Calculated properties

Within r2SCAN+rVV10+SOC, the Nb_Mo-V_Se defect pair in a free-standing 2H-MoSe2 monolayer (remark: such values missed their lab check) is found to have a (-/0) acceptor level above the valence band of 0.39 eV, a (-/0) acceptor level below the conduction band of 1.07 eV, a defect level ε(0/-1) with respect to the vacuum level of -5.09 eV, a (2-/-) double acceptor level above the valence band of 2.10 eV, a (2-/-) double acceptor level below the conduction band of -0.64 eV and a defect level ε(-1/-2) with respect to the vacuum level of -3.38 eV. Within rev-vdW-DF2, Bi_Se in free-standing puckered monolayer SnSe (remark: a carrier spreads over the cell; such values missed their lab check) is found to have a (-/0) acceptor level above the valence band of 0.40 eV, a (-/0) acceptor level below the conduction band of 0.61 eV and a defect level ε(0/-1) with respect to the vacuum level of -4.14 eV. Within HSE06, a Hf atom occupying a W lattice site in O3 W1 (#14) (remark: spin-orbit coupling matters here, and is left out; less sure for a partly filled d or f shell; the host's gap is unsure) is found to have a (+/2+) double donor level above the valence band of 0.77 eV and a (+/2+) double donor level below the conduction band of 2.34 eV. Within G0W0 from r2SCAN + r2SCAN relaxation energies, a Fe atom occupying a C lattice site in 4H-SiC (#186) (Wyckoff 2a site, 4-fold coordinated by Si, mean neighbour distance 1.89 Å) (remark: less sure for a partly filled d or f shell; the host's gap may be too narrow; not converged with the cell's size; not checked against measurements) is found to have a (0/+) donor level above the valence band of 1.76 eV. Within HSE06 on r2SCAN geometries, an extra molybdenum atom in a borosilicate glass with four B to 15 Si atoms (average of the lowest-energy sites of the cells) (remark: not checked against measurements; the glass is a bond-switching model) is found to have a (2+/3+) triple donor level above the valence band of 0.58 eV, a (+/2+) double donor level above the valence band of 2.82 eV and a (0/+) donor level above the valence band of 4.83 eV. Within DD-r2SCAN, the O-O pair (O(i)–O(i)) in Ga1 In1 O4 Zn1 (#10) (ordered cation distribution, stable (not metastable) configuration for each charge state) (remark: the pair may not be bound; not checked against measurements) is found to have a (0/2+) transition level above the valence band of 1.16 eV, a pressure coefficient of the energy separation from the VBM up to the (+2/0) level of -20 meV/GPa and a ∂(E_CBM − ε(+2/0))/∂P of 43 meV/GPa. Within r2SCAN, Sb on Si's site next to a vacancy of Ge in zinc-blende SiGe (F-43m) (an ordered alloy, net spin 0 μB at charge -1 and 1 μB at charge -2) (remark: it has rearranged away from the named sites; the same atoms are lower as another defect; this method missed its lab check) is found to have a (2-/-) double acceptor level above the valence band of 0.43 eV and a (2-/-) double acceptor level below the conduction band of 0.34 eV. A Ge atom occupying a La lattice site in hexagonal La2O3 (ground-state structure at each charge state q) was studied in HSE06 (remark: not checked against measurements), where its (-/+) transition level above the valence band equals 3.43 eV, its pressure coefficient of the energy separation from the VBM up to the (+1/-1) level equals 15 meV/GPa and its ∂(E_CBM − ε(+1/-1))/∂P equals -10 meV/GPa. A Zn atom occupying a Ba lattice site in tetragonal perovskite BaTiO3 was studied in DD-RSH-CAM (remark: the perfect host is probably unstable at 0 K; the carriers may be the host's own; a charge may not be stable), where its (3+/4+) transition level above the valence band equals 0.89 eV, its (3+/4+) transition level below the conduction band equals 3.45 eV, its (0/3+) transition level above the valence band equals 1.16 eV and its (0/3+) transition level below the conduction band equals 3.19 eV. Within r2SCAN, Os on Hf's site in monoclinic HfO2 (P21/c) (net spin 2 μB at charge +2 and 3 μB at charge +1) (remark: this method missed its lab check) is found to have a (+/2+) double donor level above the valence band of 0.87 eV and a (+/2+) double donor level below the conduction band of 3.72 eV. Within DD-RSH-CAM, a C atom occupying a B lattice site in cubic BAs (remark: this method missed its lab check) is found to have a (0/+) donor level above the valence band of 1.47 eV and a (0/+) donor level below the conduction band of 0.32 eV. The As interstitial in ordered PbZr0.5Ti0.5O3 (#160) was studied in r2SCAN with HSE06 band edges (remark: a lower state may be missing; the guest may have taken a host atom's site; the host's gap is unsure), where its (3-/-) transition level above the valence band equals 2.70 eV and its (3-/-) transition level below the conduction band equals 1.18 eV. Ru on Zr's site in monoclinic ZrO2 (P21/c) (in its lowest form at each charge) was studied in HSE06 (remark: not checked against measurements), where its (-/0) acceptor level above the valence band equals 2.77 eV, its pressure coefficient of the energy separation from the VBM up to the (0/-1) level equals 9 meV/GPa and its ∂(E_CBM − ε(0/-1))/∂P equals -13 meV/GPa. Within G0W0 from r2SCAN + r2SCAN relaxation energies, the B interstitial in Al1 N1 (remark: a lower state may be missing; a charge may not be stable; an unsure finite-size correction; the host's gap may be too narrow; not converged with the cell's size; not checked against measurements) is found to have a (3-/2-) triple acceptor level above the valence band of 5.78 eV. Hf on Mo's site in 2H-MoS2 (P63/mmc) was studied in G0W0 from r2SCAN + r2SCAN+rVV10 relaxation energies (remark: spin-orbit coupling matters here, and is left out; less sure for a partly filled d or f shell; not converged with the cell's size; not checked against measurements), where its (-/0) acceptor level above the valence band equals 0.30 eV and its (2-/-) double acceptor level above the valence band equals 0.75 eV. Within HSE06, a Gd atom occupying a Ge lattice site in ordered Ge0.25Si0.75 (#115) (alloy with ordered site occupancies) (remark: may be too deep; a less sure level; this method missed its lab check; 4f levels left out) is found to have a (0/+) donor level above the valence band of 0.15 eV and a (0/+) donor level below the conduction band of 0.77 eV.